Calculated properties

## rhombohedral SnSi₄C₅ (R3m, No. 160)
PET-OMat-S (machine-learned potential) results
shear modulus (Hill average): 153.5 GPa
Young's modulus (Hill average): 358.1 GPa
elastic constant C11: 390.0 GPa
elastic constant C12: 86.01 GPa
elastic constant C13: 45.72 GPa
elastic constant C33: 479.3 GPa

## cubic strontium zirconium trioxide (Pm3̄m, No. 221)
DFT-PBEsol results
shear modulus (Hill average): 94.51 GPa
Young's modulus (Hill average): 238.0 GPa
elastic constant C11: 343.2 GPa
elastic constant C12: 75.27 GPa
elastic constant C44: 74.60 GPa
observed: SrZrO3 (perovskite, Pnma): Young's modulus = 170 GPa